First-principles data

formula  symmetry  system  theory  remark  result
OH-terminated amorphous SiO2 (4.1 OH nm⁻²)  -  band of the antisymmetric N-C stretch of CH3 bonded to N (mixed with the rock of CH3 bonded to N; one mode per cell) at the reacting site before the step O-H* + (O)2Hf(C5H5)(NMe2)* → (O)3Hf(C5H5)* + HNMe2 (earlier: HfCp(NMe2)3 binds at O-H and loses NMe2 as HNMe2, then the grafted group loses NMe2 as HNMe2 to another O-H), slab model with a cell area of 1.5 nm²  rev-vdW-DF2  such values missed their lab check in r2SCAN+rVV10; one small patch, and a learned potential made the glass  harmonic normal-mode frequency 1131 cm-1
cubic yttrium sesquioxide  Ia-3  H interstitial defect adjacent to a vacant O site, charge +1, atom: O with 4 Y at 2.18 to 2.35 Å, 4.6 Å from the defect  HSE06 ΔSCF on r2SCAN geometries  such values missed their lab check; the H fills the vacancy  O 1s BE shift vs. pristine crystal 0.44 eV
gaseous AlMe3(PH3)  -  name: trimethyl(phosphine)aluminium  G0W0@ωB97X-D3(BJ)//ωB97X-D3(BJ)  not checked against measurements  binding energy of occupied level 2, counted from the highest, with levels of like energy grouped 10.7 eV; binding energy of occupied level 3, counted from the highest, with levels of like energy grouped 13.0 eV; binding energy of occupied level 4, counted from the highest, with levels of like energy grouped 13.3 eV; binding energy of occupied level 5, counted from the highest, with levels of like energy grouped 13.7 eV; binding energy of occupied level 6, counted from the highest, with levels of like energy grouped 15.0 eV; binding energy of occupied level 7, counted from the highest, with levels of like energy grouped 21.2 eV
monoclinic hafnium(IV) oxide  -  Cu interstitial defect adjacent to an In-on-Hf substitution, charge +1, spin 1/2, about C1 symmetry, nucleus: Cu with 4 O at 1.90 to 1.93 Å, 1 In at 2.51 Å and 1 Hf at 2.58 Å, part of the defect and with the most spin  DD-PBE0 on HSE06 geometries  transition-metal guests' couplings missed their lab check; the orbital term is left out, and may be large  ⁶³Cu anisotropic hyperfine constant b (A∥ = a + 2b) -255 MHz
a regular Si-O bond near the interface of nitrided SiO2 on Si(001)  -  0.9 Å into the amorphous SiO2 from interface 1, total charge 0, reaction: among the atoms of Si-O + H2O, a step that breaks O-H and forms Si-O and O-H  r2SCAN  one path at one site in one model; not checked against measurements  E_FS relative to neutral site + H2O(g) 1.35 eV
germanium (Ge)  -  I substitutional  r2SCAN with HSE06 band edges  a charge may not be stable; this method missed its lab check  minimum stable charge state -1 e
hydroxylated α-Al2O3(0001), with 15.3 bridging OH per nm²  -  P atom (in a molecule with no bond to the surface; bonded to 3 O and C) of intact adsorbed BuPO3H2, coverage 0.73 per nm²  HSE06 ΔSCF on r2SCAN+rVV10 geometries  its lab check passed, but had no case like this  BE(P 2p3/2) relative to E_vac of the surface prior to adsorption (single-line experimental calibration) 137.66 eV
amorphous gallium zinc oxide with an atomic Ga:Zn ratio of 1:1  -  O atom (neighbours Ga at 1.83 Å (which has 4 O), Zn at 1.89 Å (4 O), Zn at 1.90 Å (4 O)), defect-free, melt-quenched sample 3, broadened by 1 eV, energy scale aligned to the experimental peak of ZnO  LAK with a full core hole on r2SCAN geometries  such values missed their lab check; a learned potential made the glass  oxygen K-edge XAS onset (0.25 Mb cross-section threshold) 532.22 eV; normalized first moment of the O K-edge XAS spectrum over 528–548 eV 538.56 eV; O K-edge XAS peak position (1st of 2 peaks) 535.7 eV; hν at the 2nd of 2 O K-edge absorption maxima 542.0 eV
the aqueous cleavage of the Al-O bond of [AlF2(H2O)3-OH2]⁺ by water  -  3 further explicit waters, in pure water, water exchange  PBE0-D3(BJ)/SMD//B3LYP-D4  this method missed its lab check; ωB97M-V's barriers on metals are below measured ones  largest free energy barrier at 25 °C measured from the reactants or any preceding minimum 36.0 kJ/mol; lg(k/s⁻¹) per bond from Eyring theory in pure H2O at 25 °C 6.5
gaseous OsBr3  -  name: osmium tribromide  G0W0@ωB97X-D3(BJ)//ωB97X-D3(BJ)  not checked against measurements  binding energy of occupied level 19, counted from the highest, with levels of like energy grouped 14.3 eV; binding energy of occupied level 20, counted from the highest, with levels of like energy grouped 24.2 eV; binding energy of occupied level 21, counted from the highest, with levels of like energy grouped 24.7 eV
(001) SnF4 surface  -  ligand transfer F* + Ga(CH3)3 → CH3* + GaF(CH3)2, which hands CH3 to a top Sn atom (originally bonded to 6 F), in-plane supercell area: 1.65 nm2  HSE06-D3(BJ)//r2SCAN+rVV10  not checked against measurements  ΔE_rxn (separated reactants → separated products) -1.31 eV; reaction energy with products still adsorbed, relative to the separated reactants -2.19 eV; reaction energy of the product desorption step 0.88 eV
wurtzite Al0.67Sc0.33N with Hf on 8.33% of the cation sites and C on 8.33% of the anion sites  -  stress-free, one quasi-random Al28Sc16Hf4C4N44 cell, single domain  PBEsol  the same calculation in r2SCAN+rVV10 missed its lab check  piezoelectric charge coefficient (d33) 50.6 pm/V; piezoelectric charge coefficient (d31) -17.2 pm/V; piezoelectric charge coefficient (d15) -1.7 pm/V; d33,f (clamped film, along c) 21.41 pm/V